First-principles data

NiPdRh2O6 (R3) by Meep, on r2SCAN+U with the gap of HSE06 => extinction ratio of the wire-grid polariser at a wavelength of 365 nm 28.4 dB, transmittance of the wire-grid polariser at a wavelength of 365 nm 66 %
L12 YIn3 by Meep, on r2SCAN => extinction ratio of the wire-grid polariser at a wavelength of 365 nm 24.2 dB, transmittance of the wire-grid polariser at a wavelength of 365 nm 69 %
hexagonal tungsten monocarbide by Meep, on r2SCAN => extinction ratio of the wire-grid polariser at a wavelength of 365 nm 54.6 dB, transmittance of the wire-grid polariser at a wavelength of 365 nm 56 %
TaNbMoSi6 (P2) by Meep, on r2SCAN => extinction ratio of the wire-grid polariser at a wavelength of 365 nm 60.9 dB, transmittance of the wire-grid polariser at a wavelength of 365 nm 58 %
TaWO5 (C2/c) by Meep, on r2SCAN+U with the gap of HSE06 => extinction ratio of the wire-grid polariser at a wavelength of 365 nm 10.4 dB, transmittance of the wire-grid polariser at a wavelength of 365 nm 80 %
LaY3Sb4 (Pm-3m) by Meep, on r2SCAN => extinction ratio of the wire-grid polariser at a wavelength of 365 nm 27.6 dB, transmittance of the wire-grid polariser at a wavelength of 365 nm 66 %
NbPtGa (F-43m) by Meep, on r2SCAN with the gap of HSE06 => extinction ratio of the wire-grid polariser at a wavelength of 365 nm 32.8 dB, transmittance of the wire-grid polariser at a wavelength of 365 nm 72 %
Ga4BiSb3 (I-42m), gap: HSE06, wavelength: 365, period: 100, width: 30, height: 150 by an index that was given by hand (remark: a lower bound, with an index that was given by hand) => extinction ratio of the wire-grid polariser at a wavelength of 365 nm 67.6 dB
YTaIr2Sb2 (I-42d) by Meep, on r2SCAN with the gap of HSE06 => extinction ratio of the wire-grid polariser at a wavelength of 365 nm 52.8 dB, transmittance of the wire-grid polariser at a wavelength of 365 nm 54 %
W23Si44Bi8As2 (C2/m) by Meep, on r2SCAN => extinction ratio of the wire-grid polariser at a wavelength of 365 nm 48.2 dB, transmittance of the wire-grid polariser at a wavelength of 365 nm 60 %
TiNb2O3 (P4/mmm) by Meep, on r2SCAN => extinction ratio of the wire-grid polariser at a wavelength of 365 nm 21.6 dB, transmittance of the wire-grid polariser at a wavelength of 365 nm 64 %
RhIr3Sb4Se4 (R3) by Meep, on r2SCAN with the gap of HSE06 => extinction ratio of the wire-grid polariser at a wavelength of 365 nm 61.9 dB, transmittance of the wire-grid polariser at a wavelength of 365 nm 57 %
LiCdAl3Sb4 (P-42m) by Meep, on r2SCAN+rVV10 with the gap of HSE06 => extinction ratio of the wire-grid polariser at a wavelength of 365 nm 38.9 dB, transmittance of the wire-grid polariser at a wavelength of 365 nm 49 %
Cu2CdO4 (P4_2/mmc) by Meep, on r2SCAN+U with the gap of HSE06 => extinction ratio of the wire-grid polariser at a wavelength of 365 nm 16.1 dB, transmittance of the wire-grid polariser at a wavelength of 365 nm 74 %
La2CuAlO6 (R-3), gap: HSE06, wavelength: 365, period: 100, width: 30, height: 150 by Meep, on r2SCAN with the gap of HSE06 => extinction ratio of the wire-grid polariser at a wavelength of 365 nm 15.8 dB, transmittance of the wire-grid polariser at a wavelength of 365 nm 70 %
MoRe3CN (P3m1) by Meep, on r2SCAN => extinction ratio of the wire-grid polariser at a wavelength of 365 nm 51.2 dB, transmittance of the wire-grid polariser at a wavelength of 365 nm 57 %